Nb3Au in Pm-3n, Ga substituting for Au, 1 in 8 / SG4 / substitution energy -0.61 eV